According to G0W0@ωB97X-D3(BJ)//ωB97X-D3(BJ), gaseous NbOCl (name: chlorooxoniobium) (remark: not checked against measurements) has an ionization energy of occupied level 1, counted from the highest, degenerate levels grouped of 8.0 eV, an ionization energy of occupied level 2, counted from the highest, degenerate levels grouped of 8.2 eV, an ionization energy of occupied level 3, counted from the highest, degenerate levels grouped of 11.3 eV, an ionization energy of occupied level 4, counted from the highest, degenerate levels grouped of 11.5 eV, an ionization energy of occupied level 5, counted from the highest, degenerate levels grouped of 11.8 eV and an ionization energy of occupied level 6, counted from the highest, degenerate levels grouped of 12.1 eV.

At the rev-vdW-DF2 level, the band of the C-O stretch of CO bonded to Ni and Rh (2 modes per cell) at the reacting site after the step Ni(CO)4 → Ni(CO)3* + CO* on bare rhodium (111) substrate (1.0 nm² per periodic cell) (remark: the product may have lower forms) shows an average bond length for the stretching mode of 1.175 Å.

At the r2SCAN+rVV10 level, the band of the umbrella of CH3 bonded to Si (2 modes per cell) at the reacting site after the step SiMe2(NMe2)2 → SiMe2(NMe2)* + NMe2* on adsorbate-free (1̄11) face of monoclinic-phase HfO₂ (1.3 nm² per periodic cell) (remark: such values missed their lab check in r2SCAN+rVV10; the product may have lower forms) shows a harmonic wavenumber of the lowest mode in the band of 1268 1/cm and a ν̃_harm of the band's highest-wavenumber component of 1281 1/cm.

According to harmonic transition-state theory on r2SCAN+rVV10//rev-vdW-DF2, the reaction Ru(CH2CHCHCH2)(CO)3* → Ru(CH2CHCHCH2)(CO)2* + CO* on Ru(0001) precovered with 10.1 H per nm² (1.59 nm² cell) (remark: the same calculation in rev-vdW-DF2 missed its lab check on clean surfaces' barriers; the search may have missed a lower arrangement of the layer; may be too fast, as any rise to the separated fragments isn't counted) has a log10 of the reactive sticking probability at 300 °C, assuming no blocking by the layer of 0.0.

According to LAK on r2SCAN geometries, a Zn atom (bonded to 3 O; to 4 O without the defect; 2.71 Å from the defect) at an O vacancy (charge 0; the missing O was bonded to 1 In and 3 Zn; nearest metals Zn at 1.7 Å, In at 2.4 Å, Zn at 2.4 Å, Zn at 2.7 Å and Zn at 3.0 Å) in amorphous ternary oxide containing indium and zinc in a mole ratio of 1 to 2 (remark: such values missed their lab check; a learned potential made the glass) has a zinc-67 quadrupolar coupling C_Q of 55.2 MHz.

At the r2SCAN+rVV10 level, the reaction Ga(CH3)3(g) → Ga(CH3)2* + CH3* (dissociative adsorption; Ga(CH3)2 goes to the As atom and CH3 to the Ga atom) at two bonded surface atoms (bare Ga and bare As) on clean GaAs(110) with its in-plane lattice constants changed by +3.0% (in-plane supercell area 1.44 nm²) (remark: not checked against measurements) shows an adsorption energy before reaction (negative if bound) of -0.96 eV and a product energy referenced to the separated reactants of -1.46 eV.

At the PBEsol ΔSCF on r2SCAN+rVV10 geometries level, an I atom (bonded to Ge of the surface) of reacted SiH2I2 (split into ClH2ISi (with Cl from the slab, with no bond to the surface) and I (on Ge)) on Cl/Si₀.₅Ge₀.₅(100)-(2×1) with two Cl per dimer, one on each atom (adsorption density 0.82 nm⁻²) (remark: its lab check passed, but had no case like this; one random arrangement of the alloy; other products may be lower) shows an I 3d5/2 core-level binding energy (CLBE, from the surface's pre-adsorption vacuum level, aligned to one measured peak) of 624.91 eV.

At the r2SCAN on HSE06 geometries level, titanium-site manganese (Mn_Ti) in rutile titanium dioxide (charge +1, spin 2, about C1 symmetry, nucleus: O with 1 Mn at 1.86 Å and 2 Ti at 1.95 to 1.96 Å, 1.86 Å from the atom with the most spin) (remark: a lower, rearranged state exists; in a test radical the isotropic part was over 25% off the all-electron value) shows an a_iso(¹⁷O) of 1.17 MHz and an A_dip(¹⁷O) (A∥ = A_iso + 2A_dip) of 1.70 MHz.

According to RPBE on r2SCAN geometries, tungsten-site chromium (Cr_W) in WN (tungsten mononitride) (#221) has a Cr magnetic moment of 1.14 μB.

At the r2SCAN meta-GGA level, crystalline BAs (F-43m) containing 3.12 Ge_As impurities per hundred As sites (1.1×10²¹ cm⁻³) (periodic dopants in charge state q = 0, undoped lattice parameters from r2SCAN, w/o SOC) (remark: not checked against measurements) shows an energy shift of the top of the valence band on doping, with the cores of the host atoms lined up of 0.143 eV, a band-unfolding weight of the VBM state of 97 %, a percentage contribution of germanium to the valence band maximum (VBM) of 4.1 %, an energy shift of the bottom of the conduction band on doping, with the cores of the host atoms lined up of 0.076 eV, an unfolded spectral weight of the conduction band minimum of 99 % and a percentage contribution of germanium to the conduction band minimum (CBM) of 1.0 %.

At the harmonic transition-state theory on RPBE//rev-vdW-DF2 level, the reaction SiClF* → SiF* + Cl* on Mo/Si-terminated tetragonal MoSi2(110) shows a 200 °C forward rate constant, log10(k/s⁻¹) of 11.0, a 300 °C forward rate constant, log10(k/s⁻¹) of 11.3, a 400 °C forward rate constant, log10(k/s⁻¹) of 11.6 and a log10 kb (s⁻¹ per site, unit coverages) at 300 °C of 8.8.

According to r2SCAN+rVV10, Ag_5/(2×1)-O/W(110) (θ_O = 0.5 ML, O at 3-fold hollow sites) (most stable isomer lying flat on the surface) (remark: the flat form isn't level) has a closest Ag···Ag contact within the cluster of 2.75 Å, a nearest-neighbor distance to a surface O atom of 2.48 Å, a net atomic charge summed over the cluster, Bader method of -0.06 e, a Hirshfeld-partitioned net spin moment on the supported cluster of 0.0 μB and a cluster/support interaction energy with the isolated cluster kept at its adsorbed geometry (positive for attraction) of 7.05 eV.

At the r2SCAN meta-GGA level, La on Re's site at the I2 stacking fault on (0001) in Re (P63/mmc) (remark: not checked against measurements; the reference site may not be converged) shows a segregation energy at the site closest to the fault plane (negative = bound) of -0.483 eV.

According to rev-vdW-DF2//r2SCAN+rVV10, the removal of one surface atom as SiBr2(g) on silicon (111) surface, initially bare with a (2×2) adatom and rest-atom structure, with 11.7 × 10¹⁴ Br atoms/cm² adsorbed (1.53 nm² slab cell) (remark: not checked against measurements; a rebuilt layer, which a real surface needn't reach; an upper bound; this coverage is unstable against its neighbours, or a lower structure was missed) has an energy cost of removal at the easiest site found, with any ligands abstracted from the surface of 0.84 eV.

At the ωB97X-D3(BJ) level, the gas-phase ligand exchange HfF4 + SiH(CH3)3 → HfHF3 + SiF(CH3)3 shows an entropy of reaction at 298 K and 1 bar of 11.5 J/(mol K) and a reaction zero-point energy change ΔE_ZPE of -3.6 kJ mol⁻¹.

At the r2SCAN+rVV10//rev-vdW-DF2 level, the reaction 3 Hf(N(CH3)2)4(g) + 5 (CH3)2NNH2(g) → Hf3N4(s) + 17 CH3NCH2(g) + 12 H2(g) + NH3(g) (remark: this method missed its lab check, putting depositions too far uphill) shows an electronic energy of reaction of 11.57 eV, a free energy of reaction, ΔGr, at 200 °C and a partial pressure of 1 bar for each gas of -6.55 eV, a free energy of reaction, ΔGr, at 300 °C and a partial pressure of 1 bar for each gas of -9.55 eV and a free energy of reaction, ΔGr, at 400 °C and a partial pressure of 1 bar for each gas of -12.58 eV.

According to RPBE on r2SCAN+rVV10 geometries, the Mo(110)/wz-Al₀.₆₇Sc₀.₃₃N(0001)/Mo(110) heterostructure under short-circuit conditions (8 cation planes thick, ordered alloy with zigzag chains of the rarer cation, bcc Mo strained to fit the film, single domain, with Si in place of all the outermost cations at its top interface, polarized away from the top interface) (remark: the same calculation in HSE06 missed its lab check; an interface reacted) has an electron barrier Φe at the interface with negative bound polarization charge of 0.68 eV, an n-type Schottky barrier with polarisation pointing towards the interface of 1.19 eV, a φBp at the interface where P points from the electrode into the film of 2.15 eV and a Φp (P pointing toward the interface) of 1.64 eV.

According to transition-state theory on r2SCAN+rVV10, P_1 on Pd(100) (remark: this method missed its lab check on barriers; the slab's magnetism may be an artefact; the prefactor is assumed, and may be tenfold off) has a single-path hopping rate in the most favorable direction at 25 °C of 2.1e-05 s⁻¹, a single-path hopping rate in the most favorable direction at 100 °C of 0.084 s⁻¹, a single-path hopping rate in the most favorable direction at 250 °C of 1200 s⁻¹ and a single-path hopping rate in the most favorable direction at 400 °C of 250000 s⁻¹.

At the optB88-vdW//rev-vdW-DF2 level, the elementary step *AlH₃(N(CH₃)₃) → *AlH₃ + *N(CH₃)₃ on the (111) surface of platinum (remark: this method puts whole depositions too far uphill) shows a ΔrE for separately adsorbed species of -2.75 eV.

According to r2SCAN meta-GGA, the 11 O atoms (those within 4 Å of the defect) at interstitial H (charge -1; as H on metal; nearest metals Zn at 1.7 Å, Ga at 1.8 Å, Ga at 2.7 Å, Zn at 2.8 Å and Zn at 3.0 Å) in amorphous ternary oxide containing gallium and zinc in a mole ratio of 1 to 2 (remark: not checked against measurements; a learned potential made the glass; usually not the lowest form at this charge; includes a lasting rearrangement of the glass; without the cell's charged background, about 0.2 eV higher per unit of positive charge) has a mean O 1s ΔBE (initial state, same atoms, defective minus defect-free) of -0.10 eV.

According to r2SCAN meta-GGA, vacancy-mediated migration of zinc in VN (vanadium nitride) (#187) (substitutional on the N site, paired with V_N) (remark: a structure wasn't relaxed in its final electronic state) has a Bader charge on Zn at the saddle point of -0.54 e, a m_Zn at the TS of 0.11 μB, a saddle-point relaxation volume of 14.3 Å³, a shortest Zn–V separation in the transition-state geometry of 2.17 Å and a shortest Zn–N separation in the transition-state geometry of 2.66 Å.

At the r2SCAN+rVV10//rev-vdW-DF2 level, the reaction Co(EtCp)2* → Co(cyclo[C(CHCH3)CHCHCHCH])(EtCp)* + H* on Co/Si-terminated CoSi2(110) (remark: the same calculation in rev-vdW-DF2 missed its lab check) shows an energy barrier for the surface reaction from the adsorbed initial state of 0.92 eV and a transition-state energy relative to the gas-phase reactant of -0.82 eV.

According to LAK on r2SCAN geometries, an O atom (bonded to 2 In and 2 Zn; 3.87 Å from the defect) at an O vacancy (charge 0; the missing O was bonded to 1 In and 3 Zn; nearest metals Zn at 1.8 Å, Zn at 1.9 Å, In at 2.2 Å, Zn at 2.8 Å and Zn at 3.4 Å) in amorphous ternary oxide containing indium and zinc in a mole ratio of 1 to 3 (remark: such values missed their lab check; a learned potential made the glass) has a ¹⁷O quadrupolar coupling constant C_Q of 1.30 MHz.

At the r2SCAN meta-GGA level, aluminum-site calcium complexed with aluminum-site germanium (Ca_Al–Ge_Al) in corundum (aluminum oxide) (ground-state configuration in each charge state) (remark: the supercell may bias an open shell's anisotropy; not checked against measurements) shows a lowest principal elastic dipole moment at charge +1 and EF = Ev (positive sign: defect expands the lattice) of 19.1 eV, a P2 (principal elastic dipole components ordered P1 ≤ P2 ≤ P3, positive = expansive), q = +1, EF = E_VBM of 22.0 eV and a largest principal value of the elastic dipole tensor in charge state +1 with the Fermi level at the VBM (positive for lattice expansion) of 24.2 eV.